DFT results

## monoclinic La2YAlO6 [P21/c]
DFT-r2SCAN results
volume: 13 Å³ per atom

## tetragonal HfRh2Co [P4/mmm], neutral Hf on the Co site (Hf_Co), 32-atom simulation cell, with respect to the elemental phases
rMS-RPBEl results
remark: doubtful: it includes the strain energy of another functional's geometry
formation energy: -0.9 eV